{"formula": "interstitial Rh in amorphous MgSiO3", "case": "q = +2, midgap Fermi level, mean over the most stable site in each supercell", "xc": "r²SCAN", "remark": "not checked against measurements; a learned potential made the glass; the glass settled further in some cells", "solution energy (against bulk Rh) [eV]": 3.80, "solution energy (against a free Rh atom) [eV]": -1.60}
{"formula": "a-InGaO (In:Ga = 2:1)", "case": "In atom (neighbours O at 2.11, 2.15, 2.19, 2.19 and 2.26 Å; H at 1.88 Å; nearest metal Ga at 3.05 Å; 1.88 Å from the defect) at an O vacancy holding one H (charge -1; as H on metal; the missing O was bonded to 4 In; nearest metals In at 2.1 Å, In at 2.2 Å, In at 2.3 Å, In at 2.4 Å and Ga at 2.7 Å)", "xc": "LAK ΔSCF on r2SCAN geometries", "remark": "not checked against measurements; a learned potential made the glass; it may ionize in a larger cell; metals trap two of the electrons, and in HSE06 such forms are almost never as stable as charge +1; without the cell's charged background, about 0.2 eV higher per unit of positive charge", "core-level In 3d binding-energy shift (relative to its element's mean in the defect-free film) [eV]": -0.33}
{"formula": "α-cristobalite SiO2(101) with a single-silanol density of 4.9 nm⁻²", "case": "reaction O-Zr(C5H5)(NMe2)2* + H2O2 → O-Zr(C5H5)(NMe2)(OOH)* + HNMe2 (co-reactant's ligand exchange; following O-H* + ZrCp(NMe2)3 → O-Zr(C5H5)(NMe2)2* + HNMe2; the grafted Zr is bonded to one O of the surface), A_cell = 1.63 nm²", "xc": "r2SCAN+rVV10", "remark": "this method missed its lab check on barriers; a barrierless path may exist; a lower path may exist", "activation barrier (from the adsorbed state) [eV]": 0.01, "transition-state energy (relative to the separated reactants) [eV]": -0.53, "reverse barrier (from the adsorbed products) [eV]": 0.89, "overall barrier (largest rise from any state to a later one, desorption included) [eV]": 0.71}
{"formula": "amorphous InGaZnO_x (In/Ga/Zn molar ratio 10/1/1)", "case": "O atom (bonded to 3 In and 1 Ga at 2.01 to 2.38 Å), defect-free, melt-quenched sample 7", "xc": "r2SCAN with semicore states", "remark": "such values missed their lab check; a learned potential made the glass", "quadrupole coupling C_Q of ¹⁷O [MHz]": -2.70}
{"formula": "Ni(CO)4 on Al-terminated Ni2Al3(10-11)", "xc": "rev-vdW-DF2", "zero-point energy change on adsorption [eV]": -0.03, "net Bader charge on the adsorbate [e]": -4.81, "work function change on adsorption (one adsorbate per 1.21 nm²) [eV]": 0.83, "highest harmonic wavenumber of the adsorbate [cm-1]": 1994}
{"formula": "diamond cubic elemental silicon", "sg": "#227", "case": "pair made of a substitutional Au atom and Cr in an interstitial position (Au_Si–Cr_i), μ_tot(q = 0) = 3 μB, μ_tot(q = -1) = 4 μB", "xc": "HISS + one-dimensional multiphonon theory with HSE06 coupling", "remark": "from an extrapolated curve; such values missed their lab check badly, and real capture can be far faster", "direct multiphonon capture cross-section at 300 K (electron capture at charge 0) [cm²]": 1.8e-15}
{"formula": "the gas-phase protolysis InF3 + (CH3)3CNH2 → In((CH3)3CNH)F2 + HF", "xc": "PW6B95-D3(BJ)//ωB97X-D3(BJ)", "reaction enthalpy at 298 K [kJ/mol]": 15.6}
{"formula": "the reaction CH2CHCHCH* → CHCHCHCH* + H* on Hf/N-terminated HfN(100)", "xc": "r2SCAN+rVV10//rev-vdW-DF2", "remark": "the same calculation in rev-vdW-DF2 missed its lab check", "activation barrier from the adsorbed reactant [eV]": 1.05}
{"formula": "interstitial Bi in amorphous W64B20N16", "case": "relaxed from the largest voids, site-averaged", "xc": "RPBE on r2SCAN geometries", "remark": "the same calculation in r2SCAN missed its lab check; a learned potential made the glass; single hops understate the barrier to diffusion", "barrier of the easiest single hop [eV]": 3.71, "solution energy at the easiest hop's saddle (against bulk Bi) [eV]": 6.67}
{"formula": "HfO2", "sg": "Pca21", "case": "Zr on Hf's site next to interstitial O, charge -1, spin 1/2, about C1 symmetry, nucleus: O with 1 O at 2.00 Å, 2 Hf at 2.06 to 2.07 Å and 1 Zr at 2.32 Å, part of the defect, 2.0 Å from the atom with the most spin", "xc": "PBEsol on HSE06 geometries", "remark": "this charge is never the stable one; the electron may be partly the host's own", "isotropic ¹⁷O hyperfine coupling a [MHz]": -66.3, "axial ¹⁷O hyperfine coupling b (A∥ = a + 2b) [MHz]": -56.2, "quadrupole coupling eQVzz/h of ¹⁷O [MHz]": -5.97, "net spin on the atom (in its Voronoi cell) [electrons]": 0.354}
{"formula": "molybdenum mononitride (MoN)", "sg": "#62", "case": "C in an interstitial position (C_i), preferred site, C from CH4 with H2 evolution", "xc": "PBEsol on rescaled r2SCAN geometries", "remark": "not checked against measurements; the defect's cell may have distorted, which slightly raises its energy", "solution energy (without zero-point energy) [eV]": 4.81, "solution energy (with zero-point energy from r2SCAN) [eV]": 4.27}
{"formula": "heavily tellurium-doped AlSb (F-43m, 1.1×10²¹ dopant atoms/cm³ on 6.25% of the antimony sites)", "case": "periodic dopant array, charge state q = 0, cell fixed to the undoped r2SCAN+rVV10 lattice, no SOC", "xc": "LAK on r2SCAN geometries", "remark": "not checked against measurements", "energy of the conduction valley at L relative to the band edge (undoped host) [eV]": 0.216, "change on doping in the energy of the conduction valley at L relative to the band edge [eV]": -0.038, "energy of the conduction valley at Γ relative to the band edge (undoped host) [eV]": 0.706, "change on doping in the energy of the conduction valley at Γ relative to the band edge [eV]": -0.118}